DFT results

DFT-PBEsol gives Sn$_4$Au$_2$Ni (C2/m) a volume of 21.4 Å³ per atom.

hybrid DFT (HSE06) gives Mn4VPtC2 (Immm) a volume of 9.9 Å³ per atom.

SOGGA predicts that La6Al7 (R-3m) (remark: doubtful: it includes the strain energy of another functional's geometry) has an energy of formation of -0.38 eV per atom.

hybrid DFT (HSE06) gives a sheet of TaMo3Se8 (Pm) (2 layers) a work function of 5.55 eV.

WC gives O1-NiO2 (P-3m1) a theoretical widest gap near the Fermi level of 0.854 eV and a theoretical gap between filled and empty levels of 0.854 eV.

DFT-PBEsol gives Mo$_3$Ta$_2$(1 1 0) (P4/mmm) (4.5 Å film) a theoretical band gap of 0.00 eV.

PET-OMat-S (machine-learned potential) gives a neutral N interstitial in Ti6CN (P-31c) (48-atom cell, from the pure elements) a defect formation energy of -3.84 eV.

r2SCAN+rVV10 gives Cu2MoSe4 (P-42m) a volume of 23.7 Å³ per atom.

DFT-PBEsol gives AlSc$_6$N$_7$(0 0 1) (C2/m) (13.8 Å film) a surface energy of 1.99 J/m².

r2SCAN+rVV10 gives a sheet of AsP$_5$ (Cm) (1 layer) a hole mass (harmonic mean over directions) of 0.261 m_e.

DFT (r2SCAN) gives the (10-10) surface of Pb3Se2Te (P-3m1) (11.4 Å film) an ionization potential of 5.04 eV.

DFT (r2SCAN) gives the (100) surface of CaZn2GaAl (I-4m2) (6.1 Å film) a density of states within about 0.2 eV of the Fermi level of 0.529 states/eV per atom.

HISS predicts that Al$_3$Cu$_2$Rh(11-20) (P-3m1) (4.2 Å film) has a theoretical band gap of 0.00 eV.

DFT-PBEsol predicts that TiSi(0 1 0) (Cmcm) (9.3 Å film) has a work function of 3.56 eV.

optB86b-vdW gives Co$_2$LaAs$_2$(1 0 1) (I4/mmm) (7.5 Å film) a net moment of 0.00 μB per atom.

DFT-PBEsol predicts that A15 IrCr$_3$ has a density of states within about 0.4 eV of the Fermi level of 1.355 states/eV per atom.